{"compound": "Sc4Se3S", "space_group": "Pm-3m", "method": "r²SCAN+rVV10", "volume [Å³/atom]": 19.5}